DFT results

Ta2N(10-10) contact on zinc-blende BN(110) by r2SCAN+rVV10 with HSE06 band edges (remark: this method failed a lab check: a barrier's change between two metals on one substrate) → n-type barrier height 3.16 eV, p-type barrier height 2.64 eV
amorphous Si0.9Tm0.1O1.95 on 4H-SiC by r2SCAN with hybrid band edges (remark: a learned potential made the glass; this method failed a lab check: barrier for electrons; 4f levels left out) → conduction band offset (Si0.9Tm0.1O1.95 relative to 4H-SiC) 2.744 eV
AuCu3/Si(100) stack by r2SCAN with HSE06 band edges (remark: this method failed its lab check) → n-type barrier height 0.54 eV, p-type barrier height 0.58 eV
Im-3m Mo(100) on Pnma SrIn2O4(001) by r2SCAN+rVV10 with HSE06 band edges (remark: this method failed a lab check: a barrier's change between two metals on one substrate) → n-type barrier height 0.03 eV, p-type barrier height 3.46 eV
Pnma Ni2Ge(001) on I4/mmm Ba2ZrS4(001) by r2SCAN+rVV10 with HSE06 band edges (remark: this method failed a lab check: a barrier's change between two metals on one substrate) → n-type barrier height -0.55 eV, p-type barrier height 1.92 eV
La2Ni3/ZnO(0001) stack by r2SCAN with HSE06 band edges (remark: this method failed its lab check) → n-type barrier height -0.46 eV, p-type barrier height 2.96 eV
Nb5Se4(100) contact on BeSiN2(010) by r2SCAN+rVV10 with HSE06 band edges (remark: this method failed a lab check: a barrier's change between two metals on one substrate) → n-type barrier height 3.51 eV, p-type barrier height 2.99 eV
Pm-3m BaMoO3(100) on C2/m Sc2Si2O7(110) by r2SCAN+rVV10 with HSE06 band edges (remark: this method failed a lab check: a barrier's change between two metals on one substrate) → n-type barrier height 1.66 eV, p-type barrier height 4.72 eV
NbAl3/In2AsP(001) stack by r2SCAN with HSE06 band edges (remark: this method failed its lab check) → n-type barrier height -0.10 eV, p-type barrier height 0.86 eV
Nb(110) contact on YF3(111) by r2SCAN+rVV10 with HSE06 band edges (remark: this method failed a lab check: a barrier's change between two metals on one substrate) → n-type barrier height 3.29 eV, p-type barrier height 7.02 eV
Ir(001) on La2SiO5(100) (X1 oxyorthosilicate structure) by r2SCAN+rVV10 with HSE06 band edges → n-type barrier height 3.37 eV
WC(10-11) contact on MgSiAs2(110) by r2SCAN+rVV10 with HSE06 band edges (remark: this method failed a lab check: a barrier's change between two metals on one substrate) → n-type barrier height 0.96 eV, p-type barrier height 0.80 eV
Nb3Os/4H-SiC(0001) stack by r2SCAN with HSE06 band edges (remark: this method failed its lab check) → n-type barrier height 1.12 eV, p-type barrier height 2.02 eV
LaCu2/GaN(0001) stack by r2SCAN with HSE06 band edges (remark: this method failed its lab check) → n-type barrier height 0.59 eV, p-type barrier height 2.56 eV
RuGa/ZnO(10-10) stack by r2SCAN with HSE06 band edges (remark: this method failed its lab check) → n-type barrier height 0.01 eV, p-type barrier height 2.49 eV
PtTe on Si(111) by r2SCAN with HSE06 band edges (remark: this method failed its lab check) → n-type barrier height 0.65 eV, p-type barrier height 0.47 eV